Computed values

Formula	Space group	Case	Functional	Remark	Surface energy γ [J/m^2]
InGa3Al2N6 (indium gallium aluminum nitride)	C2, monoclinic	(100) surface, 4.8 Å thick	HISS+SOC	doubtful: it includes the strain energy of another functional's geometry	2.3
RhCo	I41/amd	(110) surface, 6.4 Å film	MACE-MPA-0 (machine-learned potential)	-	2.4
AlGaN2	P3m1	(11-20) surface, 7.9 Å film	PET-OMAD-S+D3(BJ) (machine-learned potential)	-	2.5
V-Ir-Zn compound VIr2Zn	P4/mmm, tetragonal	(110) surface, 5.9 Å thick	rev-vdW-DF2	doubtful: it includes the strain energy of another functional's geometry	2.7
EuRh2Ge2 (europium rhodium germanide)	I4/mmm, tetragonal	(100) surface, 6.2 Å thick	r²SCAN	-	1.5
TiPt2Cu	P4/mmm	(110) surface, 11.4 Å film	LDA	doubtful: it includes the strain energy of another functional's geometry	1.7
InGaAlSb3 (indium gallium aluminum antimonide)	Amm2, orthorhombic	(110) surface, 8.2 Å thick	TM	doubtful: it includes the strain energy of another functional's geometry	0.6
La2GaAl2Ge (lanthanum gallium aluminum germanide)	P-6m2, hexagonal	(11-20) surface, 4.3 Å thick	optB88-vdW	doubtful: it includes the strain energy of another functional's geometry	1.3
Sn5Te6 (tin telluride)	C2/m, monoclinic	(110) surface, 6.2 Å thick	GGA-PBEsol	-	0.2
Fe-Pt-Pd compound Fe4Pt3Pd2	C2/m, monoclinic	(001) surface, 7.7 Å thick	r²SCAN+SOC	-	2.0
GaAl2P2Sb(100) surface	I-4m2, tetragonal	6.0 Å thick	PET-OMat-S (machine-learned potential)	-	0.7
Rh-Ag-Zn compound RhAg2Zn5	I4/mmm, tetragonal	(100) surface, 9.8 Å thick	PET-MAD-S 1.6 (machine-learned potential)	-	1.2